First-principles data

At the optB88-vdW//rev-vdW-DF2 level, Si3H8(a) → SiH3SiH2(a) + SiH3(a) on Si-terminated TaSi2(10-12) with 7.9 adsorbed CH3 per nm² (periodic surface cell of 1.53 square nanometres) (remark: the same calculation in rev-vdW-DF2 missed its lab check on clean surfaces' barriers; the layer has a lower arrangement that the search missed; the surface itself rearranges; counts from the reactant's rearranged layer; the top may be too high, as its layer is in a higher form than the reactant's; any barrier to entering the layer is left out; further bonds break past the saddle) shows an apparent activation energy relative to the gas-phase reactant of 0.76 eV.
According to r2SCAN+rVV10 on rescaled rev-vdW-DF2 geometries, subsurface interstitial F under the Ni-terminated δ-Ni2Si(100) surface (axes b < a < c, 1.9 F atoms/nm², most stable site up to 2.15 Å deep) (remark: the same calculation in rev-vdW-DF2 missed its lab check on pure metals; the clean slab may be magnetic) has an absorption energy of fluorine with respect to gaseous HF minus half a molecule of H2 (negative values are exothermic) of 2.57 eV.
According to harmonic transition-state theory on rev-vdW-DF2, the transfer of one bromine atom from ScBr3* to the surface, leaving ScBr2*, on Al/Sc-terminated Al3Sc(111) at an initial coverage of 16.4 Al* per nm² (periodic surface cell of 1.16 square nanometres) (remark: this method missed its lab check on clean surfaces' barriers; the barrier may be too high, as the path starts above the reactants' lowest state; may be too fast, as any rise to the separated fragments isn't counted) has a log₁₀ of the surface reaction probability per collision from the gas phase at 300 °C of 0.0.
At the LAK with a full core hole on r2SCAN geometries level, an O atom (neighbours Zn at 1.86 Å (which has 3 O), Ga at 1.90 Å (4 O), Ga at 1.90 Å (4 O); 3.92 Å from the defect) at an O vacancy (charge +2; the missing O was bonded to 2 Ga and 1 Zn; nearest metals Ga at 2.0 Å, Ga at 2.3 Å, Zn at 2.5 Å, Ga at 3.1 Å and Ga at 3.4 Å) in amorphous ternary oxide containing gallium and zinc in a mole ratio of 2 to 1 (remark: such values missed their lab check; a learned potential made the glass; includes a lasting rearrangement of the glass) shows an O K-edge absorption onset shift relative to the same atom without the defect of 0.07 eV and a defect-induced shift of the same atom's O K-edge absorption centroid of -0.17 eV.
According to r2SCAN+rVV10, the band of the O-H stretch of OH bonded to Hf (the 3rd highest in wavenumber of 3 such; one mode per cell) at the reacting site after the step O-Hf(C5H5)(OH)2* + H2O → O-Hf(OH)3* + CpH (earlier: HfCp(NMe2)3 binds at O-H and loses NMe2 as HNMe2, then H2O replaces the grafted group's NMe2 with OH, releasing HNMe2 (twice)) on α-cristobalite SiO2(101) with 4.9 single silanols per nm² (1.6 nm² cell) (remark: such values missed their lab check in r2SCAN+rVV10; the product may have lower forms) has a harmonic normal-mode frequency of 3814 cm-1, a band position with Morse anharmonic correction of 3629 cm-1 and a harmonic frequency with H replaced by D of 2776 cm-1.
At the LAK on r2SCAN geometries level, an In atom (bonded to 5 O; to 6 O without the defect; 2.68 Å from the defect) at an O vacancy (charge +2; the missing O was bonded to 4 In; nearest metals In at 1.7 Å, In at 2.5 Å, In at 2.7 Å, In at 2.7 Å and Zn at 3.5 Å) in amorphous ternary oxide containing indium and zinc in a mole ratio of 1 to 1 (remark: such values missed their lab check, which had only other elements; a learned potential made the glass; the structure isn't a minimum in HSE06) shows a ¹¹⁵In quadrupolar coupling constant C_Q of 98 MHz.
According to r2SCAN with a full core hole, an O atom (neighbours Zn at 1.91 Å (which has 4 O), Zn at 1.93 Å (4 O), Zn at 2.02 Å (4 O), Zn at 2.03 Å (4 O)) in amorphous ternary oxide containing gallium and zinc in a mole ratio of 1 to 2 (quenched, defect-free, sample ID 7, 1 eV broadening applied, energy calibrant: measured ZnO peak) (remark: such values missed their lab check; a learned potential made the glass) has an O K-edge XANES onset energy at σ = 0.25 Mb of 532.34 eV, a centre of gravity of the oxygen K-edge X-ray absorption spectrum over 528–548 eV of 538.68 eV and an E_peak of the O K-edge absorption (single peak) of 536.4 eV.
At the PBEsol on rescaled r2SCAN geometries level, brittle cleavage along a (100) sheet of Re solutes occupying Mo lattice sites in Mo (space group #229) (1 Re per 4 primitive in-plane unit cells (planar density 2.52 × 10¹⁴ cm⁻²), electrically neutral cell, fracture plane between layers initially 1.58 Å apart) (remark: not checked against measurements; may be of another magnetic state) shows an energy per unit cross-sectional area to cleave into two relaxed surfaces of 7.11 J m-2.
According to LAK on r2SCAN geometries, an O atom (bonded to 3 In; 3.31 Å from the defect) at interstitial H (charge -1; as H on metal; nearest metals In at 1.9 Å, In at 2.8 Å, In at 2.8 Å, In at 3.1 Å and In at 3.5 Å) in a-In2O3 (remark: such values missed their lab check; a learned potential made the glass; usually not the lowest form at this charge) has a ¹⁷O quadrupolar coupling constant C_Q of 3.10 MHz.
According to rev-vdW-DF2//r2SCAN+rVV10, the etch reaction ZrF4(s) + DME(g) → ZrF4(DME)(g) (DME = 1,2-dimethoxyethane) of bulk solid ZrF4 (space group C2/c) (remark: only r2SCAN+rVV10 has a lab check's verdict) has an overall energy of reaction per atom etched of 0.71 eV.
According to DD-PBE0 on HSE06 geometries, an Ir atom occupying a Zr lattice site (IrZr) in monoclinic ZrO2 (space group #14) (charge 0, spin 1/2, about C1 symmetry, nucleus: Ir with 6 O at 1.94 to 2.12 Å, part of the defect and with the most spin) (remark: transition-metal guests' couplings missed their lab check; the orbital term is left out, and may be large; the isotropic part lacks core polarization) has an anisotropic ¹⁹³Ir hyperfine constant b (A∥ = a + 2b) of -21.9 MHz.
According to HSE06+D3(BJ), an O dangling bond (backed by one Al and one H) with added H near the interface of amorphous Al2O3 on monolayer WSe2 (0.8 Å into the a-Al2O3 from interface 2) (remark: one site in one model; a lower structure may be missing; not checked against measurements) has a H binding energy vs. the free atom, positive when bound, EF at the 1L-WSe2 VBM of 4.19 eV, an energy released on binding a free H atom, Fermi level at the middle of the monolayer WSe2 band gap of 3.32 eV and a binding energy (positive if bound) relative to a free H atom, Fermi level at the CBM of monolayer WSe2 of 2.44 eV.